Simulation summary

PBEsol predicts that trigonal Zr2O [P312] has a density ρ of 7.05 g/cm³, an E_hull (compound itself excluded from the hull) of 32 meV atom⁻¹ and a DOS at the Fermi level of 0.41 per eV per atom.

revTPSS predicts that Zr5Co2 [C2/c] has a density ρ of 7.06 g/cm³ and a DOS at the Fermi level of 0.85 per eV per atom.

r²SCAN predicts that triclinic LaCaSrSbO6 [P-1] has a density ρ of 5.52 g/cm³, an E_hull (compound itself excluded from the hull) of 51 meV atom⁻¹ and an atomisation energy per atom of 5.58 eV atom⁻¹.

r²SCAN predicts that tetragonal Ir3Mn [I4/mmm] has a density ρ of 18.80 g/cm³, an E_hull (compound itself excluded from the hull) of 16 meV atom⁻¹, an atomisation energy per atom of 6.37 eV atom⁻¹ and a DOS at the Fermi level of 0.88 per eV per atom.

r²SCAN gives orthorhombic HgNi2Lu2 [Cmmm] a density ρ of 11.87 g/cm³, an E_hull (compound itself excluded from the hull) of -13 meV atom⁻¹, an atomisation energy per atom of 4.19 eV atom⁻¹ and a DOS at the Fermi level of 0.60 per eV per atom.

r²SCAN predicts that tetragonal La4310 has a density ρ of 7.23 g/cm³, an E_hull (compound itself excluded from the hull) of 10 meV atom⁻¹, an atomisation energy per atom of 6.10 eV atom⁻¹ and a DOS at the Fermi level of 0.09 per eV per atom. Experimentally, La4Ni3O10 (Fmmm) has a density of 7.16 g/cm³ (powder, 298 K, from literature cell parameters, X-ray density).

r2SCAN+rVV10 gives rhombohedral Pd20Sb7 [R-3] a density ρ of 11.21 g/cm³, an E_hull (compound itself excluded from the hull) of -6 meV atom⁻¹, an atomisation energy per atom of 4.47 eV atom⁻¹ and a DOS at the Fermi level of 0.34 per eV per atom. In experiments on it, the density is 11.3 g/cm³ (rhombohedral, X-ray diffraction).

r2SCAN+rVV10 gives ferroelectric orthorhombic zirconia a density ρ of 6.03 g/cm³, an E_hull (compound itself excluded from the hull) of 11 meV atom⁻¹ and an atomisation energy per atom of 7.68 eV atom⁻¹. As measured, ZrO2 (phase not stated) has a density of 5.89 g/cm³ and a cohesive energy of 7.573 eV per atom (heats of formation).

r2SCAN+rVV10 gives hexagonal GaY3N2 [P63/mmc] a density ρ of 5.64 g/cm³, an E_hull (compound itself excluded from the hull) of 118 meV atom⁻¹, an atomisation energy per atom of 5.77 eV atom⁻¹ and a DOS at the Fermi level of 0.32 per eV per atom.

r2SCAN+rVV10 gives WAs2 [C2/m] (no spin) a density ρ of 10.96 g/cm³, an atomisation energy per atom of 4.93 eV atom⁻¹ and a DOS at the Fermi level of 0.337 per eV per atom.

r²SCAN predicts that cubic Ti7GaN8 [Fm-3m] has a density ρ of 5.65 g/cm³, an E_hull (compound itself excluded from the hull) of 128 meV atom⁻¹, an atomisation energy per atom of 6.27 eV atom⁻¹ and a DOS at the Fermi level of 0.45 per eV per atom.

r²SCAN gives hexagonal Ir3Si2 [P-6m2] a density ρ of 14.02 g/cm³, an E_hull (compound itself excluded from the hull) of 498 meV atom⁻¹, an atomisation energy per atom of 6.32 eV atom⁻¹ and a DOS at the Fermi level of 0.66 per eV per atom. Experiment gives Ir3Si2 (hexagonal, P63/mmc) a density of 15.22 g/cm³.

r²SCAN predicts that orthorhombic AlO (aluminum monoxide) [Pnnm] has a density ρ of 2.47 g/cm³, an E_hull (compound itself excluded from the hull) of 172 meV atom⁻¹ and an atomisation energy per atom of 5.80 eV atom⁻¹.

r²SCAN gives orthorhombic Al4Au4La3 [Immm] a density ρ of 9.10 g/cm³, an E_hull (compound itself excluded from the hull) of 27 meV atom⁻¹, an atomisation energy per atom of 4.41 eV atom⁻¹ and a DOS at the Fermi level of 0.66 per eV per atom.

r2SCAN+rVV10 predicts that monoclinic ordered CuGaTe1.5Se0.5 [C2] has a density ρ of 5.93 g/cm³, an E_hull (compound itself excluded from the hull) of 12 meV atom⁻¹ and an atomisation energy per atom of 3.44 eV atom⁻¹.

r²SCAN predicts that pyrite-type magnesium ditelluride has a density ρ of 5.23 g/cm³, an E_hull (compound itself excluded from the hull) of -6 meV atom⁻¹ and an atomisation energy per atom of 2.79 eV atom⁻¹.